Simulation summary

Er3Cu3Sb4 (I-43d), at 600 K by r2SCAN -> median heat-carrier MFP 16 nm, median v_g of heat-carrying phonons 2.2 km/s, thermal-conductivity-weighted median phonon lifetime 7.7 ps
TaLiTeO₆ (R3), T = 300 K by r2SCAN -> median heat-carrier MFP 41 nm, median v_g of heat-carrying phonons 4.0 km/s, thermal-conductivity-weighted median phonon lifetime 10 ps
Mg₃CaSi₄O₁₂ (C2), T = 300 K by r2SCAN -> median heat-carrier MFP 24 nm, median v_g of heat-carrying phonons 4.2 km/s, thermal-conductivity-weighted median phonon lifetime 4.9 ps
melilite-type Be₂Ho₂SiO₇, T = 600 K by r2SCAN -> median heat-carrier MFP 38 nm, median v_g of heat-carrying phonons 3.5 km/s, thermal-conductivity-weighted median phonon lifetime 9.5 ps
SnGaBaH (P3m1), T = 300 K by r2SCAN -> median heat-carrier MFP 34 nm, median v_g of heat-carrying phonons 1.9 km/s, thermal-conductivity-weighted median phonon lifetime 17 ps
CuNiAuO4 (Imma), at 300 K by r2SCAN+U -> median heat-carrier MFP 58 nm, median v_g of heat-carrying phonons 2.5 km/s, thermal-conductivity-weighted median phonon lifetime 19 ps
TcRb₂F₆ (P-3m1), T = 300 K by r2SCAN -> median heat-carrier MFP 6.0 nm, median v_g of heat-carrying phonons 1.7 km/s, thermal-conductivity-weighted median phonon lifetime 3.3 ps
Cu₂La₂O₅ (P4₂/m), T = 600 K by r2SCAN -> median heat-carrier MFP 24 nm, median v_g of heat-carrying phonons 3.3 km/s, thermal-conductivity-weighted median phonon lifetime 7.1 ps